Calculated properties

BiSbTe2Br2 (Pm) / GLLB-SC / hole mass (harmonic mean over directions): 0.846 m_e
orthorhombic BaCaSn₂O₆ (No. 44) / TASK (remark: doubtful) / hole mass (harmonic mean over directions): 2.007 m_e
PbGe2Br6 (C2/m) / EV93 (remark: doubtful) / hole mass (harmonic mean over directions): 1.213 m_e
CaBi2S4 (C2/m) / PBEsol / hole mass (harmonic mean over directions): 0.852 m_e / shear modulus (Hill average): 18.57 GPa / Young's modulus (Hill average): 46.15 GPa / highest zone-centre vibration of the computed cell: 264.4 cm⁻¹ / Poisson's ratio (Hill average): 0.243 / longitudinal speed of sound in a polycrystal: 3.281 km/s
rhombohedral Y₃AlAs₄ (No. 160) / PBEsol / hole mass (harmonic mean over directions): 1.369 m_e
CaMgCd2O4 (Cmmm) / PBEsol (remark: doubtful) / hole mass (harmonic mean over directions): 0.700 m_e
CsLiSeO4 (F-43m) / WC (remark: doubtful) / hole mass (harmonic mean over directions): 2.418 m_e
rhombohedral CuBiSe₂ (No. 160) / HSE06 (remark: doubtful) / hole mass (harmonic mean over directions): 0.268 m_e
tetragonal SrSiN₂ (No. 122) / GLLB-SC / hole mass (harmonic mean over directions): 1.448 m_e
monoclinic BaSrTeBr₂ (No. 10) / GLLB-SC / hole mass (harmonic mean over directions): 0.956 m_e
orthorhombic Ba₃TaN₃ (No. 63) / SG4 / hole mass (harmonic mean over directions): 0.736 m_e
monoclinic Cu₂HgSiSeS₃ (No. 8) / HSE06 / hole mass (harmonic mean over directions): 0.424 m_e / energy of mixing from Cu2HgSiS4 and Cu2HgSiSe4 in the I-42m structure: 3.897 meV/atom
trigonal BaZrAs₂O₈ (No. 164) / r2SCAN / hole mass (harmonic mean over directions): 2.012 m_e
B4PAsSb2 (Pmm2) / r2SCAN / hole mass (harmonic mean over directions): 0.223 m_e
orthorhombic AgBiSBr₂ (No. 63) / TM / hole mass (harmonic mean over directions): 0.789 m_e
rhombohedral NaLi₂As (No. 160) / TASK (remark: doubtful) / hole mass (harmonic mean over directions): 0.509 m_e
monoclinic SnPbYI₇ (No. 8) / r2SCAN / hole mass (harmonic mean over directions): 1.602 m_e
InRhF6 (R-3) / r2SCAN (remark: doubtful) / hole mass (harmonic mean over directions): 5.853 m_e
rhombohedral ordered Mg₀.₅Zn₀.₅O (No. 160) / GLLB-SC (remark: doubtful) / hole mass (harmonic mean over directions): 0.888 m_e
cubic CsYRuH₆ (No. 216) / revTPSS (remark: doubtful) / hole mass (harmonic mean over directions): 6.078 m_e
rhombohedral Mg₂Zn₃STe₄ (No. 160) / r2SCAN / hole mass (harmonic mean over directions): 0.329 m_e
trigonal GaAl₂As₃ (No. 157) / PBEsol / hole mass (harmonic mean over directions): 0.213 m_e / shear modulus (Hill average): 39.42 GPa / Young's modulus (Hill average): 99.86 GPa / elastic constant C11: 129.3 GPa / elastic constant C12: 48.57 GPa
orthorhombic CsKFeGeTe₄ (No. 23) / r2SCAN (remark: doubtful) / hole mass (harmonic mean over directions): 1.306 m_e
tetragonal ordered CdSe₀.₂Te₀.₈ (No. 82) / r2SCAN+rVV10 / hole mass (harmonic mean over directions): 0.210 m_e
rhombohedral Mg₂Zn₃S₃Te₂ (No. 160) / PBEsol / hole mass (harmonic mean over directions): 0.289 m_e
SrY2O4 (Fd-3m) / r2SCAN / hole mass (harmonic mean over directions): 1.536 m_e
monoclinic Cs₃LaSc₂S₆ (No. 8) / r2SCAN+rVV10 (remark: doubtful) / hole mass (harmonic mean over directions): 0.780 m_e
rhombohedral NaLu₂NbO₆ (No. 146) / HSE06 (remark: doubtful) / hole mass (harmonic mean over directions): 3.194 m_e
InAl2NP2 (I-4m2) / MS2 / hole mass (harmonic mean over directions): 0.260 m_e
cubic LiNbOsPb (No. 216) / LDA / hole mass (harmonic mean over directions): 0.474 m_e / shear modulus (Hill average): 60.29 GPa / Young's modulus (Hill average): 162.3 GPa / elastic constant C11: 231.4 GPa / elastic constant C12: 148.4 GPa
tetragonal ZnTlAlS₄ (No. 82) / PBEsol (remark: doubtful) / hole mass (harmonic mean over directions): 0.381 m_e
monoclinic Sn₃S₅Se (No. 8) / rVV10 (remark: doubtful) / hole mass (harmonic mean over directions): 0.737 m_e